Calculated properties

According to r²SCAN+rVV10, a (112)-oriented BiIn3Te2 surface in I4/mmm has a surface energy σ of 0.49 J m-2.
According to r2SCAN, a (21-30)-oriented AgSe surface in P6_3mc has a surface energy σ of 0.09 J m-2.